Calculated properties

Hf4MoPd3 [#123] was studied in PET-OMAD-S (machine-learned potential), where its formation energy equals -0.5 eV/atom.